Compound & Case & Functional & Remark & Result \\
\hline
otherwise Br-passivated Si(001)-2×1 surface & reaction SiH3CH3(g) → SiH2CH3* + H* (dissociative adsorption) at the two atoms of one dimer (bare Si and bare Si), 2.36 nm² surface cell & transition-state theory on rev-vdW-DF2//r2SCAN+rVV10 & r2SCAN+rVV10 missed its lab check on barriers & log10 of the rate of crossing the barrier in s⁻¹ (from the gas at 1 Torr, per free site, 400 °C) 3.9; log10 of the rate of crossing the barrier in s⁻¹ (from the gas at 1 Torr, per free site, 600 °C) 3.4; log10 of the rate of crossing the barrier in s⁻¹ (from the gas at 1 Torr, per free site, 800 °C) 3.1; log10 of the rate of crossing the barrier in s⁻¹ (from the gas at 1 Torr, per free site, 1000 °C) 2.9; log10 of the rate constant of crossing the barrier in s⁻¹ (from the adsorbed state, 400 °C) 10.3; log10 of the rate constant of crossing the barrier in s⁻¹ (from the adsorbed state, 600 °C) 10.8 \\
hydrogen-covered silicon (001)-2×1 surface with a single subsurface germanium atom immediately under the reacting site & reaction Si2H6(g) + H* → SiH3* + SiH4(g) (exchange with a surface group; the molecule's Si atom gives one of its own H atoms to the leaving group, and takes the surface's) at a surface Si atom, 2.36 nm² surface cell & transition-state theory on ωB97M-V//r2SCAN+rVV10 with a CCSD(T) cluster correction & not checked against measurements & log10 of the rate of crossing the barrier in s⁻¹ (from the gas at 1 Torr, per free site, 400 °C) -9.6; log10 of the rate of crossing the barrier in s⁻¹ (from the gas at 1 Torr, per free site, 600 °C) -6.8; log10 of the rate of crossing the barrier in s⁻¹ (from the gas at 1 Torr, per free site, 800 °C) -5.0; log10 of the rate of crossing the barrier in s⁻¹ (from the gas at 1 Torr, per free site, 1000 °C) -3.7; log10 of the rate constant of crossing the barrier in s⁻¹ (from the adsorbed state, 400 °C) -2.3; log10 of the rate constant of crossing the barrier in s⁻¹ (from the adsorbed state, 600 °C) 1.2 \\
a-Si$_{2}$N$_{2}$O (1.7 NH$_{2}$ nm⁻², 3.4 OH nm⁻², 3.4 NH nm⁻²) & etch step (*NH)2(*O)Si(OH) + HF(g) → (*NH)(*O)SiF(OH) + *NH2 (HF breaking the Si-N back bond), reacting Si: initial d(Si-O) = 1.62, 1.66 Å, d(Si-N) = 1.70, 1.73 Å, 1.73 Å bond broken, 1.18 nm² supercell & transition-state theory on HSE06-D3(BJ)//r2SCAN+rVV10 & r2SCAN+rVV10 missed its lab check on barriers; a higher saddle may lie on the way; its edge-sharing tetrahedra may be unusually reactive; one patch of a glass that a learned potential made; one site of one small amorphous model; the surface is metastable, as it has a lower form & log10 of the rate of crossing the barrier in s⁻¹ (from the gas at 1 Torr, per free site, 250 °C) -1.0; log10 of the rate of crossing the barrier in s⁻¹ (from the gas at 1 Torr, per free site, 600 °C) 0.2; log10 of the rate constant of crossing the barrier in s⁻¹ (from the adsorbed state, 25 °C) -6.6; log10 of the rate constant of crossing the barrier in s⁻¹ (from the adsorbed state, 250 °C) 1.5; log10 of the rate constant of crossing the barrier in s⁻¹ (from the adsorbed state, 600 °C) 5.8 \\
α-cristobalite SiO2(101) with 4.9 F per nm² & etch step (*O)2SiF2 + ClF3(g) → (*O)SiF3 + *OClF2 (ClF3 breaking the Si-O back bond; once the site has reacted with 1 HF), 1.63 nm² cell & transition-state theory on RPBE//r2SCAN+rVV10 & r2SCAN+rVV10 missed its lab check on barriers; a lower path may exist & log10 of the rate of crossing the barrier in s⁻¹ (from the gas at 1 Torr, per free site, 25 °C) -24.4; log10 of the rate of crossing the barrier in s⁻¹ (from the gas at 1 Torr, per free site, 250 °C) -13.8; log10 of the rate of crossing the barrier in s⁻¹ (from the gas at 1 Torr, per free site, 600 °C) -8.0 \\
hydrogen-covered Si(001)-(2×1) surface, apart from the reaction site, with one antimony atom in the nearest equivalent top-layer site that has no bond to the reaction site & reaction Si2H6(g) → SiH3* + SiH3* (dissociative adsorption) at the two atoms of one dimer (bare Si and bare Si), H-free Sb, 2.36 nm² cell & transition-state theory on HSE06-D3(BJ)//r2SCAN+rVV10 & r2SCAN+rVV10 missed its lab check on barriers & log10 of the rate of crossing the barrier in s⁻¹ (from the gas at 1 Torr, per free site, 400 °C) 2.5; log10 of the rate of crossing the barrier in s⁻¹ (from the gas at 1 Torr, per free site, 600 °C) 2.5; log10 of the rate of crossing the barrier in s⁻¹ (from the gas at 1 Torr, per free site, 800 °C) 2.5; log10 of the rate of crossing the barrier in s⁻¹ (from the gas at 1 Torr, per free site, 1000 °C) 2.5; log10 of the rate constant of crossing the barrier in s⁻¹ (from the adsorbed state, 400 °C) 8.7; log10 of the rate constant of crossing the barrier in s⁻¹ (from the adsorbed state, 600 °C) 9.7 \\
AlN(0001), with NH2 on three in four of the top Al atoms and NH3 on the rest & etch step *Al + *NH2 + HF(g) → *Al-F + NH3(g) (HF turning NH2 into NH3), 1.00 nm² cell & transition-state theory on rev-vdW-DF2//r2SCAN+rVV10 & not checked against measurements; a higher saddle may lie on the way; the polar slab has an unscreened field; the saddle covers only a later part of the step & log10 of the rate of crossing the barrier in s⁻¹ (from the gas at 1 Torr, per free site, 25 °C) -14.1; log10 of the rate of crossing the barrier in s⁻¹ (from the gas at 1 Torr, per free site, 250 °C) -7.4; log10 of the rate of crossing the barrier in s⁻¹ (from the gas at 1 Torr, per free site, 600 °C) -3.8; log10 of the rate constant of crossing the barrier in s⁻¹ (from the start of the path, 25 °C) -16.4; log10 of the rate constant of crossing the barrier in s⁻¹ (from the start of the path, 250 °C) -4.0; log10 of the rate constant of crossing the barrier in s⁻¹ (from the start of the path, 600 °C) 2.6 \\
otherwise H-covered 4H-SiC(000$\bar{1}$) & reaction SiH2Cl2(g) → SiH2Cl* + Cl* (dissociative adsorption) at two neighbouring top atoms (bare C and bare C), 0.98 nm² surface cell & transition-state theory on HSE06-D3(BJ)//r2SCAN+rVV10 & r2SCAN+rVV10 missed its lab check on barriers; a barrierless path may exist; a spin crossing wasn't calculated; its electronic state is in doubt & log10 of the rate of crossing the barrier in s⁻¹ (from the gas at 1 Torr, per free site, 1100 °C) 2.0; log10 of the rate of crossing the barrier in s⁻¹ (from the gas at 1 Torr, per free site, 1350 °C) 2.1; log10 of the rate of crossing the barrier in s⁻¹ (from the gas at 1 Torr, per free site, 1600 °C) 2.2; log10 of the rate constant of crossing the barrier in s⁻¹ (from the adsorbed state, 1100 °C) 10.4; log10 of the rate constant of crossing the barrier in s⁻¹ (from the adsorbed state, 1350 °C) 10.6; log10 of the rate constant of crossing the barrier in s⁻¹ (from the adsorbed state, 1600 °C) 10.8 \\
bare α-MoO3(010) & ligand transfer O* + SO2Cl2 → O-SO2Cl* + Cl*, which hands Cl to a top Mo atom (originally bonded to 6 O), 1.29 nm² cell & transition-state theory on RPBE//r2SCAN+rVV10 & not checked against measurements; a lower path may exist; the slab may be too thin & log10 of the rate of crossing the barrier in s⁻¹ (from the gas at 1 Torr, per free site, 150 °C) -38.4; log10 of the rate of crossing the barrier in s⁻¹ (from the gas at 1 Torr, per free site, 250 °C) -30.9; log10 of the rate of crossing the barrier in s⁻¹ (from the gas at 1 Torr, per free site, 350 °C) -25.8 \\
H-precovered GaN(0001), reaction site excepted & reaction NH3(g) + CH3* → NH2* + CH4(g) (exchange with a surface group; the molecule's H atom bonds to the surface group's C atom, and the rest of the molecule stays on the surface) at a surface Ga atom, three-quarters of the surface atoms H-terminated, an adjacent Ga among them, A = 1.05 nm² per cell & transition-state theory on rev-vdW-DF2//r2SCAN+rVV10 & not checked against measurements & log10 of the rate of crossing the barrier in s⁻¹ (from the gas at 1 Torr, per free site, 700 °C) 3.2; log10 of the rate of crossing the barrier in s⁻¹ (from the gas at 1 Torr, per free site, 900 °C) 3.1; log10 of the rate of crossing the barrier in s⁻¹ (from the gas at 1 Torr, per free site, 1100 °C) 3.0; log10 of the rate constant of crossing the barrier in s⁻¹ (from the adsorbed state, 700 °C) 6.2; log10 of the rate constant of crossing the barrier in s⁻¹ (from the adsorbed state, 900 °C) 7.4; log10 of the rate constant of crossing the barrier in s⁻¹ (from the adsorbed state, 1100 °C) 8.2 \\
otherwise Cl-covered Ge(001)-2×1 & reaction Si2H6(g) → SiH3* + SiH3* (dissociative adsorption) at the two atoms of one dimer (bare Ge and bare Ge), 2.56 nm² cell & transition-state theory on HSE06-D3(BJ)//r2SCAN+rVV10 with a ωB97M-V cluster correction & r2SCAN+rVV10 missed its lab check on barriers; the saddle may be that of another motion & log10 of the rate of crossing the barrier in s⁻¹ (from the gas at 1 Torr, per free site, 500 °C) 4.4; log10 of the rate constant of crossing the barrier in s⁻¹ (from the adsorbed state, 300 °C) 8.2; log10 of the rate constant of crossing the barrier in s⁻¹ (from the adsorbed state, 400 °C) 8.9; log10 of the rate constant of crossing the barrier in s⁻¹ (from the adsorbed state, 500 °C) 9.4 \\
amorphous HfO$_{2}$ with an unpassivated surface & etch step CCl4(g) → CCl3 (near the surface, with no covalent bond to it) + Cl (on 1 Hf), where the CCl3 is held as a cation (CCl4 breaking its C-Cl bond), 1.19 nm² surface cell & transition-state theory on r2SCAN+rVV10 & not checked against measurements; one patch of a glass that a learned potential made & log10 of the rate of crossing the barrier in s⁻¹ (from the gas at 1 Torr, per free site, 600 °C) 3.9; log10 of the rate constant of crossing the barrier in s⁻¹ (from the adsorbed state, 25 °C) 4.5; log10 of the rate constant of crossing the barrier in s⁻¹ (from the adsorbed state, 250 °C) 8.1; log10 of the rate constant of crossing the barrier in s⁻¹ (from the adsorbed state, 600 °C) 10.0 \\
amorphous Si$_{3}$N$_{4}$ surface terminated with 4.3 NH$_{2}$ and 4.3 NH per nm² & etch step (*N)Si(OH)3 + H2O(g) → *NH + Si(OH)4(g) (H2O breaking the last Si-N back bond; once the site has reacted with 2 H2O), Si site with initial Si-O bond lengths of 1.62, 1.64 and 1.64 Å and Si-N of 1.75 Å, cleavage of the 1.75 Å bond, 1.16 nm² surface cell & transition-state theory on r2SCAN+rVV10 & this method missed its lab check on barriers; its edge-sharing tetrahedra may be unusually reactive; one patch of a glass that a learned potential made; one site of one small amorphous model; the surface is metastable, as it has a lower form & log10 of the rate of crossing the barrier in s⁻¹ (from the gas at 1 Torr, per free site, 25 °C) -15.7; log10 of the rate of crossing the barrier in s⁻¹ (from the gas at 1 Torr, per free site, 250 °C) -8.1; log10 of the rate of crossing the barrier in s⁻¹ (from the gas at 1 Torr, per free site, 600 °C) -3.9; log10 of the rate constant of crossing the barrier in s⁻¹ (from the adsorbed state, 25 °C) -13.1; log10 of the rate constant of crossing the barrier in s⁻¹ (from the adsorbed state, 250 °C) -2.4; log10 of the rate constant of crossing the barrier in s⁻¹ (from the adsorbed state, 600 °C) 3.4 \\